Simulation summary

r²SCAN run on ordered Sc0.5In0.5N (P3m1), under uniaxial strain of -3% in the [1-100] direction finished: energy relative to the unstrained structure = 6.090 meV/atom, applied uniaxial stress (σ > 0 for tension) = -4.119 GPa
LDA run on ScRbTe2 (R-3m), uniaxial [1-100] strain of +1%, laterally clamped finished: energy relative to the unstrained structure = 0.566 meV/atom, applied uniaxial stress (σ > 0 for tension) = 0.632 GPa
vdW-DF-C09 run on AlB3N4 (Cm), under uniaxial strain of +1.6% in the [100] direction finished: energy relative to the unstrained structure = 1.318 meV/atom, applied uniaxial stress (σ > 0 for tension) = 3.071 GPa
SevenNet-l3i5 (machine-learned potential) run on VNbN2 (Imm2), under uniaxial strain of +1.2% in the [001] direction finished: energy relative to the unstrained structure = 1.122 meV/atom, applied uniaxial stress (σ > 0 for tension) = 2.978 GPa
rigid-ion Morse (force field) run on ordered Mg0.25Zn0.75O (P3m1), uniaxial [0001] strain of +2.25%, laterally clamped finished: energy relative to the unstrained structure = 3.081 meV/atom, applied uniaxial stress (σ > 0 for tension) = 3.764 GPa
AM05 run on InAl4PAs4 (R3m), +1.5% uniaxial strain along [0001] finished: energy relative to the unstrained structure = 1.962 meV/atom, applied uniaxial stress (σ > 0 for tension) = 1.807 GPa
GFN1-xTB (tight binding) run on open-framework Si (Si24) (Cmcm), biaxial ε_∥ = +1%, (010) plane finished: energy relative to the unstrained structure = 1.964 meV/atom, average in-plane stress (σ_xx + σ_yy)/2 (tensile > 0) = 1.302 GPa
PBEsol run on Hg2CuBS4 (I-4), under uniaxial strain of +1.5% in the [100] direction finished: energy relative to the unstrained structure = 0.746 meV/atom, applied uniaxial stress (σ > 0 for tension) = 0.860 GPa
BLYP run on wurtzite ZnTe (P63mc), +1.12% shear, axes [1-100] and [11-20] finished: energy relative to the unstrained structure = 0.222 meV/atom, τ_shear = 0.216 GPa
BEEF-vdW run on Ba2BiTaO6 (C2/m), +1% uniaxial strain along [001] finished: energy relative to the unstrained structure = 0.728 meV/atom, applied uniaxial stress (σ > 0 for tension) = 1.557 GPa
LDA run on TeSe2 (C2), biaxial ε_∥ = -0.75%, (010) plane (remark: doubtful: it relaxed to a cell whose proportions differ from the given one's by over 8%) finished: energy relative to the unstrained structure = 0.971 meV/atom, average in-plane stress (σ_xx + σ_yy)/2 (tensile > 0) = -0.773 GPa
GFN1-xTB (tight binding) run on In3Al2P3As2 (Imm2), +2% biaxial strain in the (001) plane, other dimensions held finished: energy relative to the unstrained structure = 8.322 meV/atom, average in-plane stress (σ_xx + σ_yy)/2 (tensile > 0) = 2.586 GPa
MACE-MPA-0 (machine-learned potential) run on Al4NiLaGe2 (R-3m), biaxial ε_∥ = -2%, (0001) plane finished: energy relative to the unstrained structure = 6.452 meV/atom, average in-plane stress (σ_xx + σ_yy)/2 (tensile > 0) = -2.665 GPa
N12 run on Cd5Se3Te2 (R3m), -1.5% uniaxial strain along [0001] finished: energy relative to the unstrained structure = 1.428 meV/atom, applied uniaxial stress (σ > 0 for tension) = -0.847 GPa
PET-MAD-S 1.6 (machine-learned potential) run on B2 AlRu (Pm-3m), biaxial ε_∥ = -0.75%, (110) plane finished: energy relative to the unstrained structure = 1.846 meV/atom, average in-plane stress (σ_xx + σ_yy)/2 (tensile > 0) = -3.047 GPa
SCAN run on rock-salt SrO (Fm-3m), +2.25% uniaxial strain along [001] finished: energy relative to the unstrained structure = 5.029 meV/atom, applied uniaxial stress (σ > 0 for tension) = 3.264 GPa
PET-OMAD-S (machine-learned potential) run on V4NbZr (F-43m), uniaxial [111] strain of +1%, laterally clamped finished: energy relative to the unstrained structure = 0.757 meV/atom, applied uniaxial stress (σ > 0 for tension) = 1.647 GPa
r2SCAN+D3(BJ)-ATM run on AgNCO (P21/m), uniaxial [100] strain of -4.5%, laterally clamped finished: energy relative to the unstrained structure = 3.402 meV/atom, applied uniaxial stress (σ > 0 for tension) = -1.861 GPa
optB88-vdW run on SrAg5 (P6/mmm), +3% biaxial strain in the (11-20) plane (remark: doubtful) finished: energy relative to the unstrained structure = 11.50 meV/atom
GFN1-xTB (tight binding) run on GeBi4Te7 (P-3m1), under uniaxial strain of -1.6% in the [11-20] direction finished: energy relative to the unstrained structure = 0.846 meV/atom, applied uniaxial stress (σ > 0 for tension) = -0.608 GPa
PBEsol run on Ga2S3 (Imm2), ε_biax = +1% in the (001) plane, all other strains zero finished: energy relative to the unstrained structure = 0.893 meV/atom, average in-plane stress (σ_xx + σ_yy)/2 (tensile > 0) = 0.919 GPa
PBEsol run on BiLiS2 (R-3m), biaxial ε_∥ = +1.5%, (0001) plane finished: energy relative to the unstrained structure = 3.031 meV/atom, average in-plane stress (σ_xx + σ_yy)/2 (tensile > 0) = 1.561 GPa
PBEsol run on Mg2NF (I41/amd), ε_biax = +2% in the (110) plane, all other strains zero finished: energy relative to the unstrained structure = 6.509 meV/atom, average in-plane stress (σ_xx + σ_yy)/2 (tensile > 0) = 4.982 GPa
r2SCAN+D3(BJ)-ATM run on cinnabar-type HgSe (P3221), -1.5% biaxial strain in the (11-20) plane finished: energy relative to the unstrained structure = 1.900 meV/atom, average in-plane stress (σ_xx + σ_yy)/2 (tensile > 0) = -0.786 GPa